DFT results

rhombohedral Ge2Bi2S2Te3 [No. 160], under biaxial strain of -1.6% in the (0001) plane by HSE → calculated E_g^dir 1.097 eV